DFT results

According to r2SCAN meta-GGA, ordered Cs0.25Rb0.75PbBr3 (space group Pm) has a mean electronic relative permittivity of 3.679 and a long-wavelength refractive index (mean over directions) of 1.918.